Computed values

| Crystal | Space group | Case | Theory | Remark | Result |
|---|---|---|---|---|---|
| ordered CdSe₀.₂₅Te₀.₇₅ | P4/mmm, no. 123 | - | DFT (r2SCAN) | - | softest optical mode frequency at q = 0 (negative if unstable) -29.58 cm-1 |
| AgCd₂InS₄ (silver cadmium indium sulfide) | I4̄2m, no. 121 | (001)-plane biaxial strain: -3% | DFT (r2SCAN) | doubtful | static dielectric constant 9.3 |
| Cs₂GeCl₆ | Fm3̄m, no. 225 | - | DFT (PBEsol) | - | static dielectric constant 5.9 |
| intermetallic MoTa₃ | Immm, no. 71 | P = 8 GPa | DFT-LDA | - | softest optical mode frequency at q = 0 (negative if unstable) 138.1 cm-1 |
| HfSnS3Se | Pm | - | MS0 | doubtful: it includes the strain energy of another functional's geometry | formation energy from the elements -0.95 eV atom⁻¹ |
| VCr3Se3S3 | P1 | - | DFT (r2SCAN) | not the ground state | formation energy from the elements -1.01 eV atom⁻¹ |
| Cd₆Se₄TeS | Cm, no. 8 | - | DFT (r2SCAN) | - | hole conductivity effective mass (directional harmonic mean) 0.279 mₑ |
| intermetallic HfPtZn₄ | P6/mmm, no. 191 | - | hybrid DFT (HSE06) | - | near-Fermi-level density of states (DOS, window half-width ≈ 0.2 eV) 0.209 states/eV per atom |